Simulation summary

r2SCAN+U predicts that CuO6Pd3 (Cmmm) has a formation energy of -0.66 eV per atom.
r2SCAN+rVV10, quasi-harmonic to first order gives MgBeSe2 (I-42d) a mean linear thermal expansion at 300 K by r2SCAN of 7.0 10⁻⁶/K, a mean linear thermal expansion from 300 to 1000 K by r2SCAN of 8.4 10⁻⁶/K, a mean Grüneisen parameter at 300 K by r2SCAN of 0.78 and a thermal pressure coefficient at 300 K by r2SCAN of 1.32 MPa/K.
Meep, on r2SCAN with the gap of HSE06 predicts that LiNaS3ScSeY (R3m) has a wire grid's extinction ratio at 193 nm of 57.2 dB and a wire grid's transmittance at 193 nm of 28 %.
r²SCAN predicts that Al4As5Ga (R3m) (temperature: 300) has a lattice thermal conductivity in its best direction at 300 K by the Boltzmann equation in r2SCAN of 54.10 W/(m K), a mean lattice thermal conductivity with one isotope of each element at 300 K by the Boltzmann equation in r2SCAN of 46.03 W/(m K), a share of the heat-carrying phonons' scattering that is by four-phonon collisions at 300 K by the Boltzmann equation in r2SCAN of 12.0 %, a free path beyond which half of the heat is carried at 300 K by the Boltzmann equation in r2SCAN of 201.8 nm, a lattice thermal conductivity along a at 300 K by the Boltzmann equation in r2SCAN of 54.10 W/(m K) and a lattice thermal conductivity along b at 300 K by the Boltzmann equation in r2SCAN of 54.10 W/(m K).
a photodiode's simulation (drift-diffusion, with HSE06's gap and AMSET on r2SCAN's bands) gives CaAs2O6 (P63/mcm) (wavelength: 193, thickness: 2000, diameter: 80, bias: 5, gap: HSE06, bands: semilocal) a photodiode bandwidth of 5.37 GHz, a quantum efficiency at 193 nm of 100 %, a bandwidth-efficiency product of 5.37 GHz and a saturation current density of 474.2 A/cm².
r²SCAN gives GeO5Te (C2/c) a shear modulus of 48 GPa and a Young's modulus of 122 GPa.
r2SCAN+D4 gives Li3GaF6 (P21/c) a formation energy of -3.10 eV per atom.
r2SCAN+rVV10 predicts that AcO6Ta2 (Cmcm) has a formation energy of -3.33 eV per atom.